Computed values

Crystal  Space group  Case  Functional  Average nearest-neighbor distance [angstrom]  Vertical distance between the film's topmost and bottommost nuclei [angstrom]  Closest atom–atom distance [angstrom]
NaAgF2  C2/m  (100) surface, 8.2 Å film  HSE06  2.093  6.464  2.038
orthorhombic CoGe4La2Pt  Amm2  (110)-oriented surface, 4.6 Å thick film  PBEsol  2.472  3.156  2.257
tetragonal CrNi4  I4/m  (110)-oriented surface, 3.9 Å thick film  r²SCAN  2.375  2.944  2.372
tetragonal Sc3Y4  I4/mmm  (101)-oriented surface, 3.4 Å thick film  PBEsol  3.263  2.876  3.111